Simulation summary

KNaLaNbO5 (P4/nmm)
functional: r2SCAN+rVV10
ΔE_f: -3.0 eV/atom

Pb2KCsBr6 (Amm2, #38)
functional: r2SCAN meta-GGA
ΔE_f: -1.6 eV/atom

Al2InAs3 (Pmn2_1, #31)
functional: DFT (PBEsol)
ΔE_f: -0.3 eV/atom

KGeH3 (P2_1/m, #11)
functional: r2SCAN meta-GGA
ΔE_f: -0.2 eV/atom

WTi3Mo2C6 (C2/m)
functional: SevenNet-0 (machine-learned potential)
ΔE_f: -0.5 eV/atom

TiZrHfS3Se3 (R3, #146)
functional: PET-OMat-S+D3(BJ) (machine-learned potential)
ΔE_f: -1.4 eV/atom

Nb3K2RbO9 (P3m1, #156)
functional: DFT (PBEsol)
ΔE_f: -2.6 eV/atom

Zr2HfN (R-3m, #166)
functional: DFT-LDA
remark: doubtful: it includes the strain energy of another functional's geometry
ΔE_f: -1.0 eV/atom

La4N2SSe2 (C2/m, #12)
functional: DFT (PBEsol)
ΔE_f: -1.9 eV/atom

Zr3IrGa5 (P-62m)
functional: HSE06 hybrid DFT
remark: doubtful: it includes the strain energy of another functional's geometry
ΔE_f: -0.8 eV/atom

AlPtSc (Pnma, #62)
functional: HSE06 hybrid DFT
remark: doubtful: it includes the strain energy of another functional's geometry
ΔE_f: -1.3 eV/atom

Sn4ZnCo2 (R-3m, #166)
functional: DFT (PBEsol)
ΔE_f: -0.1 eV/atom

Ga6PNAs3Sb (Pm, #6)
functional: AM05
ΔE_f: -0.2 eV/atom

Al3GaP2Sb2 (Cm, #8)
functional: WC
remark: doubtful: it includes the strain energy of another functional's geometry
ΔE_f: -0.3 eV/atom

Tl2SrAsP (P1, #1)
functional: PET-OMAD-S (machine-learned potential)
ΔE_f: -0.4 eV/atom

Bi2In2Ca (P6_3/mmc, #194)
functional: PET-OMAD-S (machine-learned potential)
ΔE_f: -0.3 eV/atom

HfY2P3 (I4/mmm, #139)
functional: rMS-RPBEl
remark: doubtful: it includes the strain energy of another functional's geometry
ΔE_f: -1.5 eV/atom

CuSr2 (I4/mmm, #139)
functional: DFT-LDA
remark: doubtful: it includes the strain energy of another functional's geometry
ΔE_f: 0.1 eV/atom

Ga2Mg2S2Se3 (P-3m1, #164), 2D sheet, number of layers: 1
functional: TM
remark: doubtful: it includes the strain energy of another functional's geometry
ΔE_f: -1.0 eV/atom

Ru6Nb2B (Fm-3m, #225)
functional: BEEF-vdW
remark: doubtful: it includes the strain energy of another functional's geometry
ΔE_f: -0.3 eV/atom

Fe4GaSn2Ge (I4mm)
functional: r2SCAN meta-GGA
ΔE_f: 0.5 eV/atom

Lu2Sr2BaO5Te (I4mm, #107)
functional: MACE-MPA-0 (machine-learned potential)
ΔE_f: -3.0 eV/atom

Zn3P2O8 (P-1)
functional: SCAN+rVV10
remark: doubtful: it includes the strain energy of another functional's geometry
ΔE_f: -2.2 eV/atom
lab value: Zn3P2O8 (phase not stated): formation enthalpy -2899.5 kJ/mol (298 K)

Au2InSb (R-3m, #166)
functional: optB88-vdW
remark: doubtful: it includes the strain energy of another functional's geometry
ΔE_f: 0.0 eV/atom